DFT results

## V_O + 2H defect close to the orthorhombic HfO₂(100)/amorphous SiO₂ interface, located 0.7 Å inside the orthorhombic HfO₂ layer from interface 1
HSE06 results
remark: one site in one model; shallow levels aren't counted; the passivant doesn't stay bonded at the defect; a charge that is stable in HSE06 wasn't tried in r2SCAN; its depth differs with its charge
q_stable at EF = E_VBM of orthorhombic HfO₂: 4 e
stable charge q for EF at the CBM of orthorhombic HfO₂: -1 e